Calculated properties

V2Ni9Ge (P4/mmm), neutral Ni vacancy (site 2 of 4), 48-atom cell, from the pure elements
functional: PBEsol
ΔE<sub>f</sub>: 2.11 eV

V-Mo-Mn compound V<sub>2</sub>MoMn (P4/mmm), neutral Mo vacancy defect, 32-atom cell, from the pure elements
functional: OFR2
remark: doubtful: it includes the strain energy of another functional's geometry
ΔE<sub>f</sub>: 2.97 eV

iridium boride (Ir<sub>3</sub>B<sub>2</sub>) (Fdd2), neutral Ir vacancy defect (site 1 of 2), 30-atom cell, B-rich
functional: HSE06
remark: doubtful: it includes the strain energy of another functional's geometry
ΔE<sub>f</sub>: 1.72 eV

SnMgC<sub>2</sub>O<sub>6</sub> (R-3), neutral O vacancy defect, 40-atom cell, from the pure elements
functional: PBEsol
ΔE<sub>f</sub>: 4.72 eV

SnPtO4 (P2/m), neutral Sn-on-Pt antisite, 24-atom cell, from the pure elements
functional: HSE06
remark: doubtful: it includes the strain energy of another functional's geometry
ΔE<sub>f</sub>: -3.70 eV

Ru3RhPt2 (P3m1), neutral Rh vacancy, 54-atom cell, from the pure elements
functional: PET-OMat-S (machine-learned potential)
ΔE<sub>f</sub>: 1.71 eV

vanadium carbide (V<sub>3</sub>C) (Pmmn), neutral native C interstitial, 32-atom cell, C-rich
functional: HSE06
remark: doubtful: it includes the strain energy of another functional's geometry
ΔE<sub>f</sub>: -0.61 eV

La2Zn4SnGe3 (P-4m2), neutral Ge vacancy (5-fold site), 30-atom cell, from the pure elements
functional: rev-vdW-DF2
remark: doubtful: it includes the strain energy of another functional's geometry
ΔE<sub>f</sub>: -0.07 eV

MgPb7Se8 (P-1), neutral Se vacancy (site 2 of 4), 32-atom cell, from the pure elements
functional: MACE-MPA-0 (machine-learned potential)
ΔE<sub>f</sub>: 1.91 eV

lanthanum zirconium germanide (LaZrGe) (P4/nmm), neutral native La interstitial, 24-atom cell, from the pure elements
functional: vdW-DF
remark: doubtful: it includes the strain energy of another functional's geometry
ΔE<sub>f</sub>: 2.87 eV

La-Ir-Cu-Ga compound La<sub>2</sub>Ir<sub>4</sub>CuGa<sub>3</sub> (P-4m2), neutral Ga on the Ir site (site 1 of 3), 30-atom cell, from the pure elements
functional: r²SCAN+D3(BJ)-ATM
ΔE<sub>f</sub>: 0.80 eV

Ru-Rh-Pt-Al compound RuRhPtAl<sub>3</sub> (Amm2), neutral Rh on the Pt site, 24-atom cell, from the pure elements
functional: LAK
remark: doubtful: it includes the strain energy of another functional's geometry
ΔE<sub>f</sub>: -0.22 eV

V-Fe-Ga compound V<sub>2</sub>FeGa (Ama2), neutral Fe on the vanadium site (site 1 of 2), 32-atom cell, from the pure elements
functional: r2SCAN
ΔE<sub>f</sub>: 0.95 eV

In<sub>3</sub>N<sub>2</sub>P (R3), neutral P vacancy defect (site 1 of 2), 24-atom cell, from the pure elements
functional: r2SCAN
ΔE<sub>f</sub>: 1.86 eV

sodium silver chloride (NaAgCl<sub>6</sub>) (P-1), neutral native Na interstitial, 32-atom cell, from the pure elements
functional: BEEF-vdW
remark: doubtful: it includes the strain energy of another functional's geometry
ΔE<sub>f</sub>: -3.31 eV

TiAl7 (Fm-3m), neutral O interstitial, 32-atom cell, Al-rich
functional: r2SCAN
ΔE<sub>f</sub>: -3.68 eV